Simulation summary

dissociation of adsorbed CH2C(C)C(C)CH2O into adsorbed CH2C(C)C(C)CH2 and O on O-precovered Ru(0001) (11.8 O atoms per nm²), surface cell area 1.02 nm² / RPBE//rev-vdW-DF2 (remark: not checked against measurements) / energy of reaction with all species adsorbed separately -1.18 eV
reaction Ti(CH3CH(CH2)CH3)CpCl2* + H* → TiCpCl2* + CH3CH(CH3)CH3* on Al-terminated Al3Ti(110) / r2SCAN+rVV10//rev-vdW-DF2 (remark: this method puts whole depositions too far uphill; may include the slab's own magnetism) / energy of reaction with all species adsorbed separately -1.61 eV
Si(100)-(2×1) passivated with one Cl per dimer atom (two per dimer), etch step (*Si)GeCl3 → *SiCl + GeCl2(g) (GeCl2 leaving; once the site has reacted with 2 Cl2; Ge in place of the reacting Si atom), 1.18 nm² surface cell / RPBE//r2SCAN+rVV10 (remark: not checked against measurements; includes the strain of a crowded layer) / reaction energy with the products still adsorbed -1.73 eV
amorphous SiO2 surface bearing 4.1 OH groups per nm², reaction O-H* + Zr(NMe2)4 → O-Zr(NMe2)3* + HNMe2 (Zr(NMe2)4 = tetrakis(dimethylamido)zirconium) at a full inhibitor layer of acetic acid (bound by AcOH + OH* → C2H3O2* + H2O; 3.4 per nm²), 1.45 nm² supercell / rev-vdW-DF2//r2SCAN+rVV10 (remark: not checked against measurements; one patch of a glass that a learned potential made; the slab has a lower form) / final-state energy with products adsorbed, relative to reactants at infinite separation -1.04 eV / overall energy change of reaction from isolated reactants to isolated products -0.89 eV
bare Mo(110) surface, reaction MoCl5 → MoCl4* + Cl* at a full inhibitor layer of aniline (bound by aniline → C6H6N* + ½ H2; 2.6 per nm²), 1.54 nm² supercell / optB88-vdW//r2SCAN+rVV10 (remark: not checked against measurements; the inhibitors move aside, over an unknown barrier) / final-state energy with products adsorbed, relative to reactants at infinite separation -1.91 eV
Rh(CH2CHCH2)3(ads) → Rh(CH2CHCH2)2(CH2CHCH)(ads) + H(ads) on the Rh(211) surface / RPBE//rev-vdW-DF2 (remark: this method puts whole depositions too far uphill) / energy of reaction with all species adsorbed separately -0.36 eV
the reaction CH3CH2C(O)CCHCHCH* + O* → CH3CH2C(O)CCHCHC* + OH* on Co(0001) / rev-vdW-DF2 (remark: not checked against measurements) / energy of reaction with all species adsorbed separately 0.21 eV
amorphous HfAl2O5 network, reaction Hf-O + H2O → Hf-OH + H-O of one molecule with one Hf-O bond, one representative bond of length 2.23 Å between the attacked Hf (bound to 5 O) and the departing O (bound to 1 Al and 2 Hf, at 100° and 140° to the bond) / r2SCAN on r2SCAN+rVV10 geometries (remark: the same calculation in r2SCAN+rVV10 missed its lab check on reaction energies; a learned potential made the glass; other bonds change too; the search is unsure in glasses with a metal; the molecule falls apart with no barrier) / energy of reaction from the separated gas molecule and glass, negative when energetically favored 0.42 eV
reaction Ir(MeCp)(cod)* + O* → Ir(cyclo[C(CH2)CHCHCHCH])(cod)* + OH* on Ir(211), cod: 1,5-cyclooctadiene / rev-vdW-DF2 (remark: this method puts whole depositions too far uphill) / energy of reaction with all species adsorbed separately -0.72 eV
reaction Ru(tmm)(CO)3* → Ru(CH2C(CH)CH2)(CO)3* + H* on Al-terminated RuAl(100), tmm: trimethylenemethane / RPBE//rev-vdW-DF2 (remark: this method puts whole depositions too far uphill) / energy of reaction with all species adsorbed separately -1.16 eV
CHCHCHCHCCHC(ads) → CCHCHCHCCHC(ads) + H(ads) on the Ni(111) surface / optB88-vdW//rev-vdW-DF2 (remark: not checked against measurements) / energy of reaction with all species adsorbed separately -0.10 eV
adsorbate reaction HCl* + O* ⟶ OH* + Cl* on the (110) surface of tungsten / RPBE//rev-vdW-DF2 (remark: not checked against measurements) / energy of reaction with all species adsorbed separately -0.88 eV
CH3C(CH)NC(CH3)(O)O(ads) → CH3C(CH)NC(CH3)O(ads) + O(ads) on the Cu(111) surface / r2SCAN+rVV10//rev-vdW-DF2 (remark: not checked against measurements) / energy of reaction with all species adsorbed separately -0.71 eV
bare GaP(001)(2×4) mixed-dimer surface, reaction In(CH3)3(g) → In(CH3)2* + CH3* (dissociative adsorption; In(CH3)2 goes to the P atom and CH3 to the Ga atom) at the two atoms of one dimer (bare Ga and bare P), 2.36 nm² surface cell / HSE06-D3(BJ)//r2SCAN+rVV10 (remark: not checked against measurements) / reaction energy from separated reactants to product -1.74 eV
4H-SiC(0001) with all other surface sites terminated by H, reaction SiH3* + H* → SiH2* + H2(g) (elimination from an adsorbed fragment; the group's H leaves with the other site's H, and its Si atom bonds to that site) at two neighbouring top atoms (Si-SiH3 and Si-H), 0.98 nm² supercell / HSE06-D3(BJ)//r2SCAN+rVV10 with a CCSD(T) cluster correction (remark: not checked against measurements) / reaction energy to the separated products 1.62 eV / reaction energy (to the adsorbed products, before desorption) 1.58 eV / desorption energy E_des of the gaseous product 0.05 eV
surface dissociation step SiHCl2* + * → SiHCl* + Cl* on Co/Si-terminated CoSi(100) / rev-vdW-DF2 (remark: not checked against measurements) / energy of reaction with all species adsorbed separately 0.13 eV